DFT results

With PBE+U, we obtain for Li4Ti5Mn3O16 (space group Cm) a mean atomic volume of 10.7 Å^3/atom. Calculations on La2ScAlO6 (space group P4/mmm) with DFT (r2SCAN) yield a CBM effective mass of 0.59 m_e.